Simulation summary

[r²SCAN+rVV10] LaTeCl [P6_3mc]: volume = 33.5 Å^3/atom
[r2SCAN] ReSeTe, isolated sheet, on the lattice of WSeTe (remark: doubtful): workfunction = 3.77 eV
[SevenNet-l3i5 (machine-learned potential)] Mg3Zn3W2N8 [Pm], +3% biaxial strain in the (001) plane, other dimensions held: E(ε) − E(0) = 18.33 meV per atom, half-trace of the in-plane stress tensor (compression negative) = 7.112 GPa
[PET-OMat-S (machine-learned potential)] MnAg3 [Cmmm] (remark: not the ground state): volume = 17.3 Å^3/atom
[vdW-DF-C09] MnNi2Cu2 [I4/mmm]: total magnetic moment per atom = 0.75 μB per atom
[r2SCAN] BaWSb2 [I4/mmm] (remark: doubtful: it includes the strain energy of another functional's geometry): formation enthalpy = -0.31 eV/atom
[r2SCAN] CrMoO6 [P2_1/m] (remark: doubtful: it includes the strain energy of another functional's geometry): formation enthalpy = -1.78 eV/atom
[r2SCAN] Ni2Cu3 [C2/m], -1% uniaxial strain along [100]: unit-cell parameter a = 8.205 Å, unit-cell parameter b = 2.495 Å, cell parameter along the c axis = 6.112 Å, crystal density = 9.345 g/cc, average distance from each atom to its closest neighbor = 2.454 Å, minimum first-shell distance around Ni = 2.454 Å
[PET-OMAD-S (machine-learned potential)] ScZnAlO4 [R3m], +1% biaxial strain in the (0001) plane (remark: without LO-TO splitting): highest-frequency Γ mode without LO–TO splitting = 689 cm^-1
[LDA] cubic KPbCl3: formation enthalpy = -1.52 eV/atom
[r2SCAN] ScH2F [P4/mmm] (remark: without LO-TO splitting): highest-frequency Γ mode without LO–TO splitting = 1493 cm^-1
[PET-OMAD-S (machine-learned potential)] full-Heusler TiAlRu2: volume = 13.6 Å^3/atom